Compound, Case, Theory, Remark, +5/+4 trap level above the valence band edge of amorphous In2O3 [eV]
an O vacancy with added N near the interface of amorphous HfO2 on amorphous In2O3, 6.5 Å into the amorphous In2O3 from interface 1, HSE06, one site in one model; one charge is only metastable; the glass itself may hold the carrier; the defect moves or rebonds away from this site; includes a wider rearrangement of the stack; an unsure charge correction; its depth differs with its charge; this method missed its lab check, 2.60